{"formula": "TiLi2N2", "sg": "#164", "xc": "DD-r2SCANH", "calculated band-gap energy [eV]": 1.94}
{"formula": "SbPO4 (antimony phosphate)", "sg": "#11", "xc": "HSE06 hybrid DFT", "calculated band-gap energy [eV]": 5.46}
{"formula": "ReP2O7", "sg": "#148", "xc": "HSE06 hybrid DFT", "calculated band-gap energy [eV]": 3.41}
{"formula": "La2Ca4SiTe5", "sg": "#164", "xc": "HSE06 hybrid DFT", "calculated band-gap energy [eV]": 0.44}
{"formula": "CoBa4OS4", "sg": "#129", "xc": "r2SCAN meta-GGA", "calculated band-gap energy [eV]": 0.56}
{"formula": "OsTlOBr4", "sg": "#12", "xc": "vdW-DF3-opt2", "calculated band-gap energy [eV]": 0.00}
{"formula": "ZrGe2 (zirconium digermanide)", "sg": "#63", "xc": "r2SCAN meta-GGA", "calculated band-gap energy [eV]": 0.00, "measured": "band gap = 0 eV (oC12 (ZrSi2), a metal, no gap)"}
{"formula": "ordered GeTe0.25Se0.75", "sg": "#6", "xc": "HSE06 hybrid DFT", "calculated band-gap energy [eV]": 0.32}
{"formula": "Cd3KCs2P3", "sg": "#129", "xc": "HSE06 hybrid DFT", "calculated band-gap energy [eV]": 1.19}
{"formula": "SnNa4Se4", "sg": "#114", "xc": "DFT (PBE)", "calculated band-gap energy [eV]": 1.46, "measured": "SnNa4Se4 (tetragonal): band gap = 2.17 eV (single crystal)"}
{"formula": "Fe3Ba8N8", "sg": "#12", "xc": "r2SCAN meta-GGA", "calculated band-gap energy [eV]": 0.00}
{"formula": "TiZrLiSi2", "sg": "#136", "xc": "DFT (PBE)", "calculated band-gap energy [eV]": 0.00}